Calculated properties

Crystal; Symmetry; System; experiment; Theory; Remark; Result
NaSbSe2; R-3m; -; NaSbSe2 (β, NaCl type, high-temperature modification, Fm-3m): density 4.73 g/cm³ (X-ray density); DFT-PBEsol; -; "calculated density 4.953 g/cm3; average distance from each atom to its closest neighbor 2.907 Å; unit-cell parameter a 4.089 Å; lattice constant c 21.02 Å; average distance from the Sb site to its 6 nearest neighbors 2.872 Å"
Cu2HgSiSeTe3; #1; -; -; DFT (r2SCAN); -; "calculated density 6.354 g/cm3; average distance from each atom to its closest neighbor 2.495 Å"
V6RuCo; Pm-3; +1% uniaxial strain along [001]; -; DFT (r2SCAN); -; "calculated density 7.454 g/cm3; average distance from each atom to its closest neighbor 2.395 Å; minimum first-shell distance around Co 2.610 Å; maximum first-shell bond length around cobalt 2.636 Å; average transverse strain -0.236 %"
HfO; P-62m; -; -; DFT (r2SCAN); -; "calculated density 12.98 g/cm3; average distance from each atom to its closest neighbor 2.161 Å; unit-cell parameter a 5.209 Å; lattice constant c 3.176 Å; mean radius of the first coordination shell around the hafnium site 2.216 Å"
Hg2Cd4S2Te3Se; #8; -; -; DFT (r2SCAN); -; "calculated density 6.165 g/cm3; average distance from each atom to its closest neighbor 2.658 Å; unit-cell parameter a 23.04 Å; b-axis lattice constant 4.442 Å; lattice constant c 7.682 Å; β (conventional cell) 109.4 °"
HfFePtSi2; #119; -; -; DFT-PBEsol; -; "calculated density 11.24 g/cm3; average distance from each atom to its closest neighbor 2.424 Å; unit-cell parameter a 3.826 Å; lattice constant c 9.799 Å; average distance from the Pt site to its 4 nearest neighbors 2.320 Å"
Mg4AlGaO7; #194; -; -; DFT (r2SCAN); -; "calculated density 3.573 g/cm3; average distance from each atom to its closest neighbor 1.941 Å; unit-cell parameter a 3.189 Å; lattice constant c 32.29 Å; average distance from the Mg site to its 4 nearest neighbors 1.951 Å"
N2Te3O; #9; -; -; r²SCAN+D3(BJ); -; "calculated density 5.895 g/cm3; average distance from each atom to its closest neighbor 1.966 Å; unit-cell parameter a 9.092 Å; b-axis lattice constant 9.182 Å; lattice constant c 6.759 Å; β (conventional cell) 121.5 °"
UTi2; Fd-3m; -; -; DFT-PBEsol; -; "calculated density 10.39 g/cm3; average distance from each atom to its closest neighbor 2.814 Å; unit-cell parameter a 7.528 Å; mean radius of the first coordination shell around the titanium site 2.858 Å"
Fe10MnCo; #2; -; -; DFT (r2SCAN); doubtful: the run may have ended in a false, metastable or unconverged electronic or spin state; "calculated density 8.047 g/cm3; average distance from each atom to its closest neighbor 2.450 Å; unit-cell parameter a 4.728 Å; b-axis lattice constant 5.694 Å; lattice constant c 6.205 Å; average distance from the Mn site to its 8 nearest neighbors 2.454 Å"
BaLuTe2H; P4/mmm; -; -; hybrid DFT (HSE06); -; "calculated density 6.285 g/cm3; average distance from each atom to its closest neighbor 2.774 Å; unit-cell parameter a 5.904 Å; lattice constant c 4.310 Å; average distance from the H site to its 2 nearest neighbors 2.155 Å"
Ba3Hf2O7; #139; -; -; DFT (r2SCAN); -; "calculated density 7.761 g/cm3; average distance from each atom to its closest neighbor 2.248 Å; unit-cell parameter a 4.160 Å; lattice constant c 21.78 Å; average distance from the Hf site to its 6 nearest neighbors 2.083 Å"
Hf4FeZn3; #123; spins alternating (110) planes; -; DFT-PBEsol; -; "calculated density 12.04 g/cm3; average distance from each atom to its closest neighbor 2.769 Å"
BaSrSbBr; #160; -; -; hybrid DFT (HSE06); -; "calculated density 4.410 g/cm3; average distance from each atom to its closest neighbor 3.357 Å; unit-cell parameter a 4.911 Å; lattice constant c 23.08 Å; average distance from the Br site to its 6 nearest neighbors 3.532 Å"
La2Mo2C3; C2/m; -; -; DFT (r2SCAN); -; "calculated density 6.882 g/cm3; average distance from each atom to its closest neighbor 2.221 Å; unit-cell parameter a 11.58 Å; b-axis lattice constant 4.120 Å; lattice constant c 5.606 Å; β (conventional cell) 114.2 °"
Co4CuRhAl2; Cmmm; -; -; DFT-PBEsol; -; "calculated density 8.287 g/cm3; average distance from each atom to its closest neighbor 2.515 Å; unit-cell parameter a 5.100 Å; b-axis lattice constant 7.081 Å; lattice constant c 5.062 Å; average distance from the Rh site to its 12 nearest neighbors 2.532 Å"